At the revTPSS level, the (110) surface plane of chalcopyrite cadmium germanium arsenide (d<sub>slab</sub> = 6.3 Å) shows an E<sub>vac</sub> − E<sub>CBM</sub> of 4.64 eV.

According to PBEsol, a 2D sheet of CrIBr<sub>2</sub> has an E<sub>vac</sub> − E<sub>CBM</sub> of 4.52 eV.

According to HSE06@PBE, a (110) surface slab of cadmium selenide (around 9 angstroms thick, outermost selenium swapped out for tellurium) has an E<sub>vac</sub> − E<sub>CBM</sub> of 3.70 eV.

According to HSE06@PBE, the (010) surface plane of Ga<sub>2</sub>GeSiO<sub>7</sub> (space group No. 8) (d<sub>slab</sub> = 12.2 Å) has an E<sub>vac</sub> − E<sub>CBM</sub> of 4.96 eV.

According to HSE06@PBE, a 2D sheet of boron nitride (space group No. 42) (1 ML) has an E<sub>vac</sub> − E<sub>CBM</sub> of 0.98 eV. As measured, BN (cubic, F-43m) has an electron affinity of -0.3 eV.

According to PBE, the (10-11) surface plane of lithium bismuthide (space group No. 194) (d<sub>slab</sub> = 11.2 Å) has an E<sub>vac</sub> − E<sub>CBM</sub> of 2.64 eV.

At the HSE06@PBE level, a (110) surface slab of indium arsenide (thickness: approx. 9 Å) shows an E<sub>vac</sub> − E<sub>CBM</sub> of 3.87 eV.

According to LDA, the (001) surface plane of cesium triiodide (space group No. 62) (d<sub>slab</sub> = 5.0 Å) has an E<sub>vac</sub> − E<sub>CBM</sub> of 4.15 eV.